First-principles data

Q: What does PBE give for Ti2NiCu (Pmma)?
A: The theoretical Eg is 0.00 eV.

Task: estimate the r2SCAN+U result for AlCrO3 (C2/m).
Answer: theoretical Eg 3.46 eV

Q: What does r2SCAN+D4 give for (NH2S2Cl)2(S2Cl2)(Cl2)2 (C2)?
A: The theoretical Eg is 2.50 eV.

Task: estimate the HSE06 result for CuAsF6 (R-3m).
Answer: theoretical Eg 3.20 eV

Q: What does HSE06 give for YBiSe3 (Pnma)?
A: The theoretical Eg is 1.79 eV.

Q: What does HSE06 give for Rb2LiScBr6 (Fm-3m)?
A: The theoretical Eg is 4.36 eV.

Q: What does HSE06+D3 give for ZnSn2F6 (R3)?
A: The theoretical Eg is 4.93 eV.

Task: estimate the r2SCAN result for V3Re3RuSi (R3m).
Answer: theoretical Eg 0.00 eV